Computed values

Crystal  Symmetry  System  Functional  Remark  Substitution energy [eV]
orthorhombic indium vanadate  -  $\mathrm{Se_{V}}$, 1-in-6 replacement  HSE06  -  7.9
BaIn$_2$O$_4$  I4$_1$/amd  $\mathrm{P_{O}}$, 1-in-16 replacement  PBEsol  -  4.7
Ca3Cu2  P4/mbm  Y substituting for Ca (6-fold site), 1 in 18  HSE06  -  -0.1
Cu$_2$B$_2$SSe$_3$  C2  $\mathrm{As_{S}}$, 1-in-4 replacement  mBEEF  doubtful: it includes the strain energy of another functional's geometry  1.3
CaRhGe$_3$  I4mm  $\mathrm{Zr_{Ca}}$, 1-in-5 replacement  r2SCAN  -  0.9
LaZr$_2$CrN$_4$  P2$_1$/m  $\mathrm{P_{N}}$ (next to 1 Cr), 1-in-16 replacement  r2SCAN+rVV10  doubtful: it includes the strain energy of another functional's geometry  1.8
Ti$_2$TaNbN$_4$  I4/mmm  $\mathrm{S_{N}}$ (next to 1 Nb, 1 Ta and 4 Ti), 1-in-20 replacement  HSE06  doubtful  2.2
Ta$_2$PdS$_6$  C2/m  $\mathrm{Se_{S}}$ (site 2 of 3), 1-in-18 replacement  HSE06+D3(BJ)  -  0.5
Ag2HgSiS4  Pmn21  In substituting for Hg, 1 in 4  r2SCAN+rVV10+SOC  doubtful: it includes the strain energy of another functional's geometry  0.0
MgCd2Zn3S6  P3m1  Cl substituting for S (site 3 of 6), 1 in 24  r2SCAN  -  1.0
Ga$_6$Ge$_5$  R$\bar{3}$c  $\mathrm{Pb_{Ga}}$, 1-in-36 replacement  N12  doubtful: it includes the strain energy of another functional's geometry  1.1
PtS  P42/m  W substituting for Pt (site 3 of 3), 1 in 16  PBEsol  -  2.6
Nb2O5  P-1  Ru substituting for Nb, 1 in 8  r2SCAN+D3(BJ)  doubtful: it includes the strain energy of another functional's geometry  7.3
ScAgZrSe4  Imma  Al substituting for Sc, 1 in 4  rev-vdW-DF2  doubtful: it includes the strain energy of another functional's geometry  2.5
CaAu$_2$Ge$_2$  I4/mmm  $\mathrm{Sb_{Ge}}$, 1-in-10 replacement  r2SCAN  -  0.0
Ta2Si  I4/mcm  Mg substituting for Ta, 1 in 16  r2SCAN+SOC  -  1.6
rock salt gallium nitride  Fm$\bar{3}$m  $\mathrm{Ta_{Ga}}$, 1-in-27 replacement  PBEsol  -  -0.8
Mg$_2$CdHgSe$_4$  P3m1  $\mathrm{Al_{Cd}}$, 1-in-4 replacement  WC  doubtful: it includes the strain energy of another functional's geometry  0.2
Zr$_2$In$_9$  P$\bar{3}$m1  $\mathrm{Ta_{Zr}}$, 1-in-6 replacement  optB88-vdW  doubtful: it includes the strain energy of another functional's geometry  1.9
La$_4$Pt  I4/m  $\mathrm{Ag_{Pt}}$, 1-in-5 replacement  r2SCAN+SOC  -  1.7
WH  P-3m1  Ta substituting for W, 1 in 18  r2SCAN+SOC  doubtful: it includes the strain energy of another functional's geometry  -0.4
ZrIBr$_2$  Ama2  $\mathrm{Cl_{I}}$, 1-in-8 replacement  rVV10  -  -0.8
MgAg$_2$SnSe$_4$  I$\bar{4}$  $\mathrm{Pb_{Ag}}$ (site 2 of 2), 1-in-8 replacement  r2SCAN+SOC  doubtful: it includes the strain energy of another functional's geometry  0.7
MgZnSn$_2$As$_4$  I$\bar{4}$  $\mathrm{Pb_{Sn}}$ (site 1 of 2), 1-in-10 replacement  PBEsol  -  0.7
Sr$_5$Ga$_2$Bi  Fmmm  $\mathrm{Al_{Ga}}$, 1-in-8 replacement  PET-OMat-S (machine-learned potential)  -  0.5
Ag$_2$CdGeS$_4$  Pna2$_1$  $\mathrm{Zn_{Cd}}$, 1-in-4 replacement  HSE06  -  -0.3
Sr$_2$V$_2$O$_7$ (strontium pyrovanadate)  C2/m  $\mathrm{Ta_{V}}$, 1-in-6 replacement  r2SCAN+rVV10  -  -0.9
InGa$_5$Al$_2$N$_8$  P$\bar{4}$m2  $\mathrm{P_{N}}$ (next to 1 Al and 3 Ga), 1-in-16 replacement  optB86b-vdW  doubtful: it includes the strain energy of another functional's geometry  2.1
Zr$_6$RuBi$_2$  P31m  $\mathrm{Na_{Zr}}$ (14-fold site), 1-in-18 replacement  PET-OMAD-S (machine-learned potential)  -  1.9
La$_6$CoTe$_2$  P31m  $\mathrm{Ba_{La}}$ (13-fold site), 1-in-18 replacement  MS-B86bl  doubtful: it includes the strain energy of another functional's geometry  0.7
layered perovskite distrontium ruthenate  -  $\mathrm{As_{O}}$ (next to 1 Ru), 1-in-20 replacement  r2SCAN  -  5.9
LaPd4Ag2  I4/mmm  Au substituting for Ag, 1 in 8  HSE06  -  -0.3